DFT results

crystal	space group	functional	ρλ product along the least favorable axis [×10⁻¹⁶ Ω m²]
Sc-Ni-Rh-Zn compound Sc$_{4}$NiRh$_{2}$Zn	R-3m, #166	r2SCAN	11.8
Ca-Cu-Ga compound Ca$_{2}$Cu$_{3}$Ga$_{6}$	P-62m, #189	r2SCAN	31.6